According to PET-OMat-S (machine-learned potential), WCrNi (#74) has a bulk elastic modulus of 251 GPa.

At the DFT (PBEsol) level, Cs<sub>2</sub>LiCrF<sub>6</sub> (#164) shows a bulk elastic modulus of 27 GPa.

At the MACE-MPA-0 (machine-learned potential) level, Mn<sub>14</sub>RuCo (#123) shows a bulk elastic modulus of 131 GPa.

According to DFT (PBEsol), YCoIn (#12) has a bulk elastic modulus of 84 GPa.

At the SevenNet-0 (machine-learned potential) level, Cu<sub>2</sub>CdSiSe<sub>4</sub> (#121) shows a bulk elastic modulus of 58 GPa.

According to MACE-MPA-0 (machine-learned potential), NiCrSb<sub>2</sub> (#194) (cell parameters taken from NiWSb<sub>2</sub>) has a bulk elastic modulus of 60 GPa.

According to r2SCAN meta-GGA, BaMoS<sub>3</sub> (#221) has a bulk elastic modulus of 94 GPa.

According to MACE-MPA-0 (machine-learned potential), ThRhAs (#216) has a bulk elastic modulus of 137 GPa.

According to vdW-DF3-opt2, half-Heusler HfPtPb has a bulk elastic modulus of 134 GPa.

At the MACE-MPA-0 (machine-learned potential) level, Ta3Ag2 (I4/mmm) shows a bulk elastic modulus of 120 GPa.

At the HSE06 hybrid DFT level, CaTlO6I (P312) shows a bulk elastic modulus of 92 GPa.

According to SevenNet-l3i5 (machine-learned potential), YInHf<sub>2</sub>O<sub>7</sub> (#74) has a bulk elastic modulus of 166 GPa.